rhombohedral Ge7Si3 (R3m, no. 160) (-1.6% (10-10) biaxial strain) was studied in GGA-PBE (remark: doubtful: the gap is so narrow that the bands may be inverted), where its electron effective mass equals 0.12 m0. Within PBE+D3(BJ), tetragonal LaOBiS2 ([110] axis strained by +1.5%, remaining dimensions unchanged) is found to have an electron effective mass of 0.25 m0. Within GGA-PBE, orthorhombic Ga5P4As (Imm2, no. 44) is found to have an electron effective mass of 0.08 m0. Within optB88-vdW, hexagonal WMoTe4 (P-6m2, no. 187) (+0.5% (0001) biaxial strain) is found to have an electron effective mass of 0.85 m0. Within GGA-PBEsol, cubic LiReO4 (Fd-3m, no. 227) (remark: doubtful) is found to have an electron effective mass of 3.53 m0. Within GGA-PBEsol, orthorhombic Ca2OF2 (Cmmm, no. 65) is found to have an electron effective mass of 0.61 m0. monoclinic MgAl4ZrN6 (Cm, no. 8) was studied in GGA-PBEsol, where its electron effective mass equals 0.96 m0. Within GGA-PBEsol, orthorhombic Al3PAs2 (Cmc2_1, no. 36) ([010] axis strained by +3%, remaining dimensions unchanged) is found to have an electron effective mass of 0.32 m0.